Q: What does optB86b-vdW on r²SCAN geometries give for a Ni dopant on a Ta site (Ni_Ta) in hexagonal Ta₂AlC (tantalum aluminum carbide) (space group P6₃/mmc) (remark: not checked against measurements)?
A: The solution energy (against bulk Ni and bulk Ta) is 2.14 eV.

Task: estimate the B2GP-PLYP-D3(BJ)//ωB97X-D3(BJ) result for the gas-phase dissociative electron attachment e⁻ + VO(OEt)3 → V(OEt)3 + O⁻ (remark: not checked against measurements).
Answer: thermochemical threshold energy at 0 K 5.65 eV

Q: What does r²SCAN give for perfect face-centred cubic Cu (mode I loading normal to (551) at 0 K, fixed cross-section, no shear, slip suppressed by the minimum cell size, tension positive)?
A: The normal stress (at 30% strain) is 21.9 GPa, the normal stress (at 33% strain) is 21.9 GPa and the normal stress (at 36% strain) is 21.8 GPa.

Task: estimate the rev-vdW-DF2 result for the band of the Si-B stretch of BH2 bonded to Si (one mode per cell) at the reacting site after the step BH3(g) → BH2* + H* (at an adatom and the nearest rest atom (bare Si and bare Si)) on clean Si(111)-2×2 with adatoms (1.5 nm² cell) (remark: the product may have lower forms).
Answer: mean length of the stretching bonds 1.981 Å

Q: What does harmonic transition-state theory on rev-vdW-DF2 give for the reaction Ru(CH2CHCH2)2(cod)* → Ru(CH2CHCH2)(CH2CCH2)(cod)* + H* on Ru(0001) precovered with 7.5 O per nm² (1.59 nm² cell, cod: 1,5-cyclooctadiene) (remark: this method missed its lab check on clean surfaces' barriers; any barrier to entering the layer is left out; may be too fast, as any rise to the separated fragments isn't counted)?
A: The log10 of the reaction probability per collision from the gas (300 °C, if the layer doesn't block it) is -0.1.

Task: estimate the r²SCAN result for Cr at the coincidence interface of Cu(111) with N-terminated TiN(111) (one solute atom per 0.66 nm², matched at 4:3 surface cells, rotated by 30°, TiN strained by -2.4% and -2.4%) (remark: this method missed its lab check; an idealized interface, with no sites tried inside the TiN; the two sides sheared, so it depends on the coverage).
Answer: Rice-Wang change in the work of separation per solute atom (negative if embrittling) (solute on the TiN fracture surface) -1.06 eV and change in the work of separation per area (solute on the TiN fracture surface) -0.26 J/m²

Task: estimate the transition-state theory on r²SCAN+rVV10 result for a single Mg adatom on Pt(100) (remark: this method missed its lab check on barriers).
Answer: rate per path of hopping in the easiest direction (25 °C) 0.17 s⁻¹, rate per path of hopping in the easiest direction (100 °C) 88 s⁻¹, rate per path of hopping in the easiest direction (250 °C) 110000 s⁻¹ and rate per path of hopping in the easiest direction (400 °C) 5.7e+06 s⁻¹

Q: What does r²SCAN give for Ti substituted on the Co sublattice at the Si-terminated CoSi₂(111) ‖ Si-terminated 3C-SiC(111) coincidence interface (one solute per 1.10 nm² of interface, lattice-matched at 9:13 surface cells with a 13.9° twist, mismatch strain of 1.5% and 1.5% taken up by SiC) (remark: this method missed its lab check; an idealized interface, with no sites tried inside the SiC; may depend strongly on the coverage)?
A: The Rice-Wang change in the work of separation per solute atom (negative if embrittling) (solute on the CoSi2 fracture surface) is -0.11 eV and the change in the work of separation per area (solute on the CoSi2 fracture surface) is -0.02 J/m².

Q: What does r²SCAN give for a Zn dopant on a Ga site paired with a S dopant on an As site (Zn_Ga–S_As) in ZB GaAs (charge 0, atom: Zn with 3 As at 2.43 Å and 1 S at 2.50 Å, part of the defect)?
A: The Bader charge of Zn (ground state) is 0.63 e.

Task: estimate the ωB97X-D3(BJ) result for the GaH₂F···AlH₂F product complex formed by gas-phase ligand exchange between GaHF₂ and AlH₃ (multiplicity = 1).
Answer: Ga-F distance (bond that the reaction breaks) 3.70 Å, Ga-F Mayer bond order (bond that the reaction breaks) 0.00, Al-H distance (bond that the reaction breaks) 3.61 Å, Al-H Mayer bond order (bond that the reaction breaks) 0.00, Ga-H distance (bond that the reaction forms) 1.55 Å and Ga-H Mayer bond order (bond that the reaction forms) 0.96

Q: What does harmonic transition-state theory on optB88-vdW//rev-vdW-DF2 give for Ni(PF₃)₄(a) → Ni(PF₃)₃(a) + PF₃(a) at the Al-terminated Ni₂Al₃(10-11) surface (remark: the same calculation in rev-vdW-DF2 missed its lab check on barriers; an adsorbate has partly split; only an estimate, as no saddle converged)?
A: The log10 of the backward rate constant in s⁻¹ (300 °C, per site at unit coverages) is -13.7.

Task: estimate the ωB97M-V/C-PCM//B3LYP-D4 result for neutral Ge–Si bond hydrolysis in GeH₂(SiH₃)–SiH₃ (SiGe cluster model) in water (in neat water with 6 additional explicit waters, direct route without adduct formation) (remark: this method missed its lab check; in ωB97M-V/SMD it lies below a neighboring minimum, so is no barrier from that side).
Answer: Gibbs energy of the second transition state relative to the separated reactants (2 H transfers, 25 °C) 188.1 kJ/mol

Task: estimate the HISS result for V_O close to an interface of Si(001)/SiO₂/Al-doped HfO₂ (0.8 Å into the amorphous SiO2 from interface 2, the first interface of SiO2 with HfO2, total charge +1, reaction: among the atoms of Si-H-Si, a step that breaks Si-H, O-Si and Hf-O and forms Si-Si, O-Hf, O-Hf, O-H, O-Hf and O-Al) (remark: one path at one site in one model; a more direct path may be much lower; an end point may not be fully relaxed; may include a change elsewhere in the stack; the start differs between HSE06 and r2SCAN; not checked against measurements).
Answer: forward barrier 3.10 eV

Q: What does ωB97M-V with measured sublimation enthalpies give for the reaction Ni(CH2CHCH2)Cp(g) + 3 CH3CH(CH3)OH(g) → Ni(s) + 3 CH3C(CH3)O(g) + 8/3 CH3CHCH2(g) (remark: this method missed its lab check)?
A: The reaction enthalpy at 298 K is -0.87 eV.

Task: estimate the HSE06 ΔSCF on r²SCAN geometries result for the O self-interstitial paired with a Ti dopant on an In site (Oᵢ–Ti_In) in c-In₂O₃ (charge +1, on the In site with 6 O at 2.13 to 2.23 Å, atom: O with 1 O at 1.47 Å, 1 Ti at 2.02 Å and 2 In at 2.21 to 2.33 Å, bonded to the defect's own O) (remark: such values missed their lab check).
Answer: core-level O 1s binding-energy shift (relative to the perfect crystal) 3.04 eV

Q: What does ωB97M-V/SMD//B3LYP-D4 give for scission of the Zn-O bond of Zn(OH)(H₂O)₂-OSn(OH)₃ by oxalic acid in aqueous medium, with Zn(OH)(H₂O)₂-OSn(OH)₃ a cluster model of an oxide of In, Ga, Zn or Sn such as IGZO or ITO (3 additional explicit waters, etchant concentration 1 mol/L, via initial coordination of the entering group to the metal) (remark: this method missed its lab check; includes the metal's uptake of water; the metal may hold too few waters; forms with a further bridge, which can be much lower, were left out)?
A: The electronic energy of the second transition state relative to the separated reactants (Zn-O forms) is -218.4 kJ/mol and the electronic energy of the second intermediate relative to the separated reactants (with the bond whole and a new group other than water on the metal) is -235.5 kJ/mol.